compound	symmetry	system	theory	remark	common logarithm of the vacancy content per matrix atom that puts half of the Br in Br–vacancy complexes at 100 °C	common logarithm of the vacancy content per matrix atom that puts half of the Br in Br–vacancy complexes at 400 °C	common logarithm of the vacancy content per matrix atom that puts half of the Br in Br–vacancy complexes at 800 °C
ZrN	Fm-3m, No. 225	V_Zr–Br complex	r²SCAN	not checked against measurements; the small cell strains the interstitial, raising its energy	-61.9	-34.6	-21.9